DFT results

[SevenNet-0+D3(BJ) (machine-learned potential)] monoclinic HfSnO₄ [Cm, No. 8], neutral tin monovacancy (site 2 of 2), relative to the pure elements, supercell of 36 atoms: formation enthalpy = 11.12 eV
[PET-MAD-S 1.6+D3(BJ) (machine-learned potential)] tetragonal ordered HgSe₀.₅S₀.₅ [P4̄m2, No. 115], neutral mercury-on-selenium antisite, relative to the pure elements, supercell of 32 atoms: formation enthalpy = 1.60 eV
[DFT-LDA] tetragonal ordered In₀.₂₅Ga₀.₇₅As [P4̄m2, No. 115], neutral gallium-on-arsenic antisite (next to 2 Ga and 2 In), relative to the pure elements, supercell of 32 atoms: formation enthalpy = 1.60 eV
[PET-OMAD-S (machine-learned potential)] trigonal MgCdZnO₃ [P3m1, No. 156], neutral cadmium-on-magnesium antisite, relative to the pure elements, supercell of 24 atoms: formation enthalpy = 3.92 eV
[GGA-PBEsol] alpha-quartz silicon dioxide [P3₁21, No. 152], neutral silicon monovacancy, silicon-rich, 27 atoms/cell: formation enthalpy = 16.33 eV
[GGA-PBE] Pt (platinum), neutral interstitial nitrogen, relative to the pure elements, supercell of 27 atoms (remark: doubtful: it includes the strain energy of another functional's geometry): formation enthalpy = 3.39 eV
[MACE-MPA-0 (machine-learned potential)] monoclinic Hf₃W₃C₅ [Cm, No. 8], neutral tungsten-on-hafnium antisite (site 2 of 2), relative to the pure elements, supercell of 33 atoms: formation enthalpy = 2.23 eV
[GGA-PBE] monoclinic AgAlSb₄O₁₂ [P2/m, No. 10], neutral antimony monovacancy (site 2 of 2), relative to the pure elements, supercell of 36 atoms (remark: doubtful): formation enthalpy = 7.73 eV
[r²SCAN] orthorhombic TaWMo₂Si₈ [Pmmm, No. 47], neutral interstitial oxygen, relative to the pure elements, supercell of 24 atoms: formation enthalpy = 0.59 eV
[PW91] hexagonal Sr₆AlGaN₆ [P6̄, No. 174], neutral interstitial hydrogen, relative to the pure elements, supercell of 28 atoms (remark: doubtful: it includes the strain energy of another functional's geometry): formation enthalpy = 0.02 eV
[MACE-MPA-0 (machine-learned potential)] GeSi9C2 [Pm], neutral Ge-on-C antisite (site 2 of 2), 24-atom cell, from the pure elements: formation enthalpy = 0.62 eV
[GGA-PBE] monoclinic ordered Sn₀.₅Si₀.₅O₂ [P2₁, No. 4], neutral silicon monovacancy, relative to the pure elements, supercell of 24 atoms: formation enthalpy = 14.65 eV
[DFT-LDA] triclinic Ge₅Si₂ [P1̄, No. 2], neutral interstitial oxygen, germanium-rich, 28 atoms/cell (remark: doubtful: it includes the strain energy of another functional's geometry): formation enthalpy = -2.64 eV
[DFT-LDA] cubic TiSiO₄ (titanium orthosilicate) [F4̄3m, No. 216], neutral silicon-on-titanium antisite, relative to the pure elements, supercell of 24 atoms: formation enthalpy = 1.26 eV
[PET-MAD-S 1.6 (machine-learned potential)] rhombohedral ordered IrSi₀.₂₅Ge₀.₇₅ [R3, No. 146], neutral silicon-on-germanium antisite, relative to the pure elements, supercell of 32 atoms: formation enthalpy = -0.91 eV
[PET-MAD-S 1.6 (machine-learned potential)] hcp Al [P63/mmc], neutral Al vacancy, 48-atom cell, from the pure elements: formation enthalpy = 0.70 eV [expt.: Al (Fm-3m): vacancy formation energy 0.64 eV (positron lifetime spectrum analysis)]
[GGA-PBE] C15 NbCo2 [Fd-3m], neutral Co vacancy, 24-atom cell, Nb-rich: formation enthalpy = 1.82 eV
[SevenNet-0+D3(BJ) (machine-learned potential)] monoclinic ordered Mg₀.₆Zn₀.₄O [C2/m, No. 12], neutral magnesium-on-zinc antisite, relative to the pure elements, supercell of 30 atoms: formation enthalpy = -2.95 eV
[GGA-PBEsol] rocksalt niobium(IV) carbide [Fm3̄m, No. 225], neutral niobium monovacancy, niobium-rich, 32 atoms/cell: formation enthalpy = 5.24 eV
[PET-OMat-S (machine-learned potential)] orthorhombic Cd₃ZnS₂Te₂ [Cmm2, No. 35], neutral cadmium-on-tellurium antisite, relative to the pure elements, supercell of 32 atoms: formation enthalpy = 1.97 eV
[vdW-DF-cx] rhombohedral ordered Cd₀.₆Zn₀.₄O [R3̄m, No. 166], neutral cadmium-on-zinc antisite, relative to the pure elements, supercell of 30 atoms (remark: doubtful: it includes the strain energy of another functional's geometry): formation enthalpy = 0.76 eV
[PBE+D3(BJ)] rhombohedral PbZnSeTe [R3m, No. 160], neutral tellurium-on-lead antisite, relative to the pure elements, supercell of 28 atoms: formation enthalpy = 1.21 eV
[GGA-PBE] triclinic Ga₆N₃P₂As [P1, No. 1], neutral gallium monovacancy (site 1 of 6), relative to the pure elements, supercell of 24 atoms (remark: doubtful: it includes the strain energy of another functional's geometry): formation enthalpy = 1.14 eV
[GGA-PBE] tetragonal Ga₃P₂As [I4̄m2, No. 119], neutral gallium monovacancy (next to 2 As and 2 P), relative to the pure elements, supercell of 30 atoms (remark: doubtful: it includes the strain energy of another functional's geometry): formation enthalpy = 3.17 eV
[GGA-PBEsol] orthorhombic BaPd₂CTe [Pmm2, No. 25], neutral carbon monovacancy, relative to the pure elements, supercell of 30 atoms: formation enthalpy = -1.90 eV
[GGA-PBE] TiO2 [Fd-3m], neutral Ti vacancy, 24-atom cell, O-rich: formation enthalpy = 8.02 eV
[PBE+D3] tetragonal CSi₃ [P4̄m2, No. 115], neutral silicon monovacancy (next to 2 C), silicon-rich, 32 atoms/cell (remark: doubtful: it includes the strain energy of another functional's geometry): formation enthalpy = 0.74 eV
[DFT-LDA] monoclinic ordered SnS₁.₅Se₀.₅ [Cm, No. 8], neutral selenium monovacancy (site 2 of 2), relative to the pure elements, supercell of 24 atoms (remark: doubtful: it includes the strain energy of another functional's geometry): formation enthalpy = 1.46 eV
[GGA-PBE] L12 PdAu3 [Pm-3m], neutral Au-on-Pd antisite, 32-atom cell, Au-rich: formation enthalpy = -0.16 eV
[GGA-PBE] orthorhombic SnGeSi₂O₈ [Cmmm, No. 65], neutral germanium-on-silicon antisite, relative to the pure elements, supercell of 24 atoms: formation enthalpy = 2.81 eV
[MACE-MPA-0 (machine-learned potential)] orthorhombic ordered Ge₀.₅Si₀.₅O₂ [C222₁, No. 20], neutral silicon-on-germanium antisite, relative to the pure elements, supercell of 24 atoms: formation enthalpy = -3.60 eV
[GGA-PBEsol] tetragonal BaPbTi₂O₆ [P4mm, No. 99], neutral titanium monovacancy, relative to the pure elements, supercell of 30 atoms: formation enthalpy = 12.59 eV